Computed values

Crystal & Symmetry & Case & Functional & Result \\
\hline
RuSmAsO & P4/nmm, #129 & - & r2SCAN & samarium phonon band centre 128 cm^-1; ruthenium phonon band centre 183 cm^-1; arsenic phonon band centre 204 cm^-1; oxygen phonon band centre 406 cm^-1 \\
Au$_2$SrO$_4$ & I4$_1$/a, #88 & - & r2SCAN with spin–orbit coupling & undoped conductivity σ along lattice vector a divided by scattering time τ at 900 K 0.00010 ×10¹⁸ per Ω m s; ratio of c-axis electrical conductivity to relaxation time at 900 K without doping 0.00011 ×10¹⁸ per Ω m s \\
PaCrSr$_2$S$_6$ & P2$_1$/c, #14 & evaluated at temperature T = 600 K & r2SCAN & upper cut-off frequency enclosing 50% of the integrated spectral thermal conductivity κ(ω) 39 cm^-1; upper cut-off frequency enclosing 90% of the integrated spectral thermal conductivity κ(ω) 106 cm^-1 \\
La2CuS4 & P21/c & - & r2SCAN with spin–orbit coupling & number density of carriers of each sign without doping at 900 K 7.8e+15 cm^-3 \\